First-principles data

formula; symmetry; system; method; remark; result
sapphire (Al2O3); -; W at the Al position (W_Al), total spin moment of 2 μB in the -1 charge state and 1 μB in the -2 charge state; DD-r2SCAN; "one charge is never the lowest (negative U); a lower state was found; such barriers missed their lab check, and real ones can be far lower"; classical barrier for electron capture at charge state -1 (configuration-coordinate diagram) 0.06 eV
monoclinic HfO2; P21/c, No. 14; Ag at the Hf position (Ag_Hf), charge -2, spin 1/2, about C1 symmetry, nucleus: O with 2 Hf at 1.99 to 2.06 Å and 1 Ag at 2.06 Å, 2.06 Å from the atom with the most spin; r2SCAN on HSE06 geometries; in a test radical the isotropic part was over 25% off the all-electron value; "a_iso(¹⁷O) -67.0 MHz; uniaxial hyperfine constant b of the oxygen-17 nucleus (A∥ = a + 2b) -23.9 MHz"
alpha-quartz SiO2; -; Hf at the Si position paired with S at the O position (Hf_Si–S_O), charge +1, spin 1/2, about C1 symmetry, nucleus: O with 1 Si at 1.61 Å and 1 Hf at 1.89 Å, 2.9 Å from the atom with the most spin; HSE06; -; "a_iso(¹⁷O) -4.06 MHz; uniaxial hyperfine constant b of the oxygen-17 nucleus (A∥ = a + 2b) -2.92 MHz; electric quadrupole interaction constant eQV_zz/h of O-17 -2.91 MHz; asymmetry parameter η 0.20; Voronoi atomic spin population ρ 0.018 electrons; spin-up minus spin-down s occupation in the atom's PAW sphere 0.001 electrons"
initially bare cubic TaN(100), then modified (N replaced by O: 5.2 per nm²); -; recoil ejection of N from the surface, kick along the outward normal to the N atom, which has 4 N-Ta bonds to the surface and lies 2.38 Å below the highest atom, 0.77 nm² cell at 0 K, one trajectory after a recoil of 11.41 eV; r2SCAN molecular dynamics; -; "m(N) within the atomic spheres at t = 4.39 fs 0.00 μ_B; m(N) within the atomic spheres at t = 9.15 fs 0.01 μ_B; m(N) within the atomic spheres at t = 14.41 fs 0.02 μ_B; m(N) within the atomic spheres at t = 20.74 fs 0.85 μ_B; m(N) within the atomic spheres at t = 30.18 fs 1.45 μ_B; m(N) within the atomic spheres at t = 42.77 fs 1.67 μ_B"